monoclinic Ag2MnCr2S6 (C2/m) was studied in DFT (r2SCAN), where its chromium electric field gradient (Vzz) equals 1.66 ×10²¹ V/m², its asymmetry parameter of the electric field gradient at Cr equals 0.50, its Cr quadrupolar coupling constant CQ (absolute value) equals 6.04 MHz and its highest pure quadrupole resonance frequency of chromium equals 3.14 MHz. rhombohedral barium hexafluorozirconate (R-3m) was studied in r2SCAN shifted to the HSE06 gap, where its ordinary refractive index at 589 nm equals 1.53 and its refractive index at 589 nm for light polarized along c equals 1.56. trigonal RbNaPbF6 (P312) was studied in DFT (r2SCAN), where its formation energy from the elements equals -2.59 eV atom⁻¹. Li2CaMoCl8 (P-1) was studied in r2SCAN+U+rVV10, where its valence-band hole effective mass at an angle of 5° to the reciprocal axis a* equals 9.6 m₀ and its effective mass of holes at 4° to the b-axis equals 39 m₀. Within DFT (r2SCAN), triclinic PdAuF5 (P-1) is found to have an avg. Bader vol. (Pd) of 14.3 Å3, an avg. Bader vol. (Au) of 19.5 Å3 and an avg. Bader vol. (F) of 14.1 Å3. Within DFT (r2SCAN), trigonal K3NaAg2H6 (P-3m1) is found to have a formation energy from the elements of -0.16 eV atom⁻¹. Within r2SCAN+U shifted to the HSE06 gap, monoclinic Cs2PbV3F12 (C2/m) is found to have a static refractive index n(0) of 1.98, an ε_inf of 3.90, an index of refraction n for 589 nm light of 1.41, a zero-frequency electronic birefringence Δn(0) of 0.762, a birefringence value (Δn) at λ = 589 nm of 0.510 and a direct optical absorption onset E_onset at 1 μm⁻¹ of 1.01 eV. Within DFT (r2SCAN), tetragonal Sr2AuIn7 (P4mm) is found to have a bulk elastic modulus of 48 GPa. Sc5Sb2As2 (Cmce) was studied in DFT (r2SCAN), where its magnetisation μ0M equals 0.15 T and its degree of spin polarisation at the Fermi energy equals 11 %. Within DFT (r2SCAN), Ge4TeSe3 (Pmn21) is found to have an electronic band gap at the r2SCAN level without SOC of 0.69 eV. triclinic C10H21Cl2N3OPt (P-1) was studied in r2SCAN+rVV10, where its formation energy from the elements equals -0.27 eV atom⁻¹. Within r2SCAN+rVV10, Rb2MgBr4 (P21/m) is found to have an electron density-of-states effective mass of 0.37 m₀, a 300 K effective density of conduction-band states NC of 5.6e+18 cm⁻³, a splitting between the lowest and second-lowest conduction bands of 1.74 eV, a hole effective mass of 1.4 m₀, an effective hole mass for density of states calculations of 7.0 m₀ and a NV (300 K) of 4.6e+20 cm⁻³. Within DFT (r2SCAN), tetragonal In8Ga3Sn4 (P-4m2) is found to have an avg. Bader vol. (In) of 25.8 Å3, an avg. Bader vol. (Ga) of 20.6 Å3 and an avg. Bader vol. (Sn) of 28.6 Å3. Within DFT (r2SCAN), Zr2Ni2Pd (P4/mbm) is found to have a maximum ρλ over the transport axes of 19.2 ×10⁻¹⁶ Ω m². Within DFT (r2SCAN), orthorhombic Ca2AuP (Amm2) is found to have an average net Bader charge per Ca atom of 1.42 e, an average net Bader charge per Au atom of -1.25 e and an average net Bader charge per P atom of -1.59 e. Within hybrid DFT (HSE06), orthorhombic Cs2AuVS4 (Fddd) is found to have a calculated energy gap of 1.95 eV. Within DFT (r2SCAN), orthorhombic TiTa4W3 (Pmmm) is found to have a titanium electric field gradient (Vzz) of 0.78 ×10²¹ V/m², an asymmetry parameter of the electric field gradient at Ti of 0.47, a Ti quadrupolar coupling constant CQ (absolute value) of 4.68 MHz and a highest pure quadrupole resonance frequency of titanium of 0.980 MHz. Sr3Ca2Pt2 (C2/m) was studied in DFT (r2SCAN), where its Drude plasma energy ħΩ_p equals 2.05 eV, its rms electron group velocity at EF equals 4.12 ×10⁵ m/s, its resistivity–mean free path product (ρλ) equals 52.2 ×10⁻¹⁶ Ω m², its ħω_p,min equals 1.68 eV, its maximum plasma energy ħω_p equals 2.37 eV and its resistivity–mean free path product along the best axis equals 44.4 ×10⁻¹⁶ Ω m². trigonal Na2U(PO4)2 (P-3) was studied in r2SCAN+U, where its mn* parallel to the (001) plane equals 12 m₀. K2SnSbH (P21/m) was studied in r2SCAN+rVV10, where its energy spacing of the two uppermost valence bands equals 1.03 eV. Within DFT (r2SCAN), TlLa2SbO7 (Imma) is found to have a NN Sb–O separation of 1.99 Å, a NN Tl–O separation of 2.20 Å and a NN La–O separation of 2.32 Å. Within r2SCAN+rVV10, monoclinic La6Ge2SbSe3 (C2/m) is found to have an atomic volume of 30.4 A^3/atom. Within DFT (r2SCAN), orthorhombic HfZr2Pd5 (Pbam) is found to have an avg. Bader vol. (Hf) of 13.3 Å3, an avg. Bader vol. (Zr) of 13.6 Å3 and an avg. Bader vol. (Pd) of 19.8 Å3. Within DFT (r2SCAN), monoclinic Li2NpS3 (C2/m) is found to have an electron density-of-states effective mass of 22 m₀, a 300 K effective density of conduction-band states NC of 2.5e+21 cm⁻³, a CB1–CB2 separation within the CBM spin channel of 0.02 eV, a hole effective mass of 12 m₀, an effective hole mass for density of states calculations of 9.1 m₀ and a NV (300 K) of 6.9e+20 cm⁻³.